DFT results

At the DD-r2SCAN level, the aluminum-hydrogen pair (Al_C–Hᵢ) in diamond (C) (μ_tot(q = 0) = 0 μB, μ_tot(q = -1) = 1 μB) (remark: the pair isn't bound at some charges; one vibration describes it poorly; such values missed their lab check) shows a Huang-Rhys parameter for charge state 0, from the relaxed geometry of charge state -1 of 13, an effective mode energy in charge state 0, one-dimensional 0/-1 configuration coordinate of 136 meV, an effective mode energy in charge state -1, one-dimensional 0/-1 configuration coordinate of 109 meV and a PL FWHM (0 K, hole capture, initial charge -1) of 0.20 eV.
At the HISS level, the tin-hydrogen pair (Sn_Si–Hᵢ) in low quartz (SiO₂) (μ_tot(q = +1) = 0 μB, μ_tot(q = 0) = 1 μB) (remark: one vibration describes it poorly; such values missed their lab check) shows a Huang-Rhys parameter for charge state +1, from the relaxed geometry of charge state 0 of 97, an effective mode energy in charge state +1, one-dimensional +1/0 configuration coordinate of 22 meV, a Huang-Rhys parameter for charge state 0, from the relaxed geometry of charge state +1 of 74, an effective mode energy in charge state 0, one-dimensional +1/0 configuration coordinate of 25 meV and a PL FWHM (0 K, hole capture, initial charge 0) of 0.60 eV.
At the HSE06 hybrid DFT level, Cu on Zn's site next to a vacancy of O in wurtzite ZnO in P63mc (net spin 0 μB at charge +1 and 1 μB at charge 0) (remark: a lower electronic state was found; one charge is never the lowest (negative U); one vibration describes it poorly; from an extrapolated curve; such values missed their lab check) shows a Huang-Rhys parameter for charge state 0, from the relaxed geometry of charge state +1 of 65.
According to r2SCAN meta-GGA, the hydrogen interstitial (Hᵢ) in rhombohedral perovskite LaAlO₃ (μ_tot(q = 0) = 1 μB, μ_tot(q = -1) = 0 μB) (remark: one charge is never the lowest (negative U); one vibration describes it poorly; such values missed their lab check) has a Huang-Rhys parameter for charge state 0, from the relaxed geometry of charge state -1 of 28, an effective mode energy in charge state 0, one-dimensional 0/-1 configuration coordinate of 40 meV, a Huang-Rhys parameter for charge state -1, from the relaxed geometry of charge state 0 of 36, an effective mode energy in charge state -1, one-dimensional 0/-1 configuration coordinate of 51 meV and a PL FWHM (0 K, hole capture, initial charge -1) of 0.46 eV.